Calculated properties

r²SCAN+rVV10 gives corundum-structured Ga2O3 (01−12) covered by Mo (110) (remark: the interface didn't stay intact; this method failed a lab check: a work of adhesion's change between two substrates) a work of separation of 2.63 J/m², a work of adhesion (at most twice the metal's surface energy) of 2.63 J/m² and a contact angle of 103 degrees.

r²SCAN+rVV10 gives P-62m TaN(10-10) on Cmce BaB2Se6(001) (remark: this method failed a lab check: work of separation) a work of separation of 2.02 J/m².

r²SCAN+rVV10 predicts that cubic LaSe (100) on a HfO2 (001) [Pbca] substrate (remark: this method failed a lab check: work of separation) has a work of separation of 1.40 J/m².

r²SCAN+rVV10 predicts that Au(111) on BaF2(111) (fluorite structure) (remark: this method failed a lab check: a work of adhesion's change between two substrates) has a work of separation of 0.45 J/m², a work of adhesion (at most twice the metal's surface energy) of 0.45 J/m² and a contact angle of 129 degrees.

r²SCAN+rVV10 gives Fd-3m ScNi2(111) on F-43m CdSe(110) (remark: this method failed a lab check: work of separation) a work of separation of 2.04 J/m².

r²SCAN+rVV10 gives Sc2Si2O7 (110) covered by Tl (0001) (remark: this method failed a lab check: a work of adhesion's change between two substrates) a work of separation of 0.38 J/m², a work of adhesion (at most twice the metal's surface energy) of 0.38 J/m² and a contact angle of 101 degrees.

r²SCAN+rVV10 gives Pmmn Cu3Sn(100) on Fd-3m NdMg2(111) a work of separation of 2.21 J/m², a shortest distance across of 2.72 Å and a contact potential of 1.42 eV.

r²SCAN+rVV10 gives I4/mcm TiSb2(112) on R-3m RbSmS2(10-14) (remark: this method failed a lab check: work of separation) a work of separation of 0.67 J/m².

r²SCAN+rVV10 gives MoC (10−10) covered by Pd (111) a work of separation of 4.57 J/m², a work of adhesion (at most twice the metal's surface energy) of 3.78 J/m², a contact angle of 0 degrees and a spacing of 1.72 Å.

r²SCAN+rVV10 predicts that quartz-structured SiO2 (0001) covered by Pd (001) (remark: this method failed a lab check: a work of adhesion's change between two substrates) has a work of separation of 0.41 J/m², a work of adhesion (at most twice the metal's surface energy) of 0.41 J/m² and a contact angle of 143 degrees.

r²SCAN+rVV10 predicts that hexagonal InN (11-20) on an orthorhombic SrZrO3 (010) substrate has a work of separation of 2.37 J/m², a shortest distance across of 2.16 Å and an interface dipole of 0.84 eV.

r²SCAN+rVV10 predicts that Fm-3m ErSb(100) on Fm-3m HfC(100) has a work of separation of 1.10 J/m², a shortest distance across of 2.26 Å and a contact potential of -0.04 eV.